Crystal  Symmetry  Method  Remark  Enthalpy of mixing ΔH_mix from the Imma end members LaInO₃ and LaGaO₃ [meV atom⁻¹]
La2InGaO6  C2/m  SevenNet-l3i5 (machine-learned potential)  doubtful: the cell and its end members may not have kept one structure  11.55